{"compound": "splitting of surface-bound N2H4 into 2 surface-bound NH2 fragments on the (110) face of molybdenum already carrying 1.7 C6H6 per square nanometer", "system": "cell cross-section 1.75 nm^2", "method": "RPBE//rev-vdW-DF2", "remark": "any barrier to entering the layer is left out", "saddle-point energy with respect to the gaseous reactant [eV]": -0.19}
{"compound": "decomposition of surface-bound CH3CH2OH to surface-bound CH3CHOH and H on Ru(0001) with 5.9 coadsorbed Cl atoms per nm²", "system": "cell cross-section 1.02 nm^2", "method": "optB88-vdW//rev-vdW-DF2", "remark": "the same calculation in rev-vdW-DF2 missed its lab check on clean surfaces' barriers; any barrier to entering the layer is left out", "saddle-point energy with respect to the gaseous reactant [eV]": -0.08}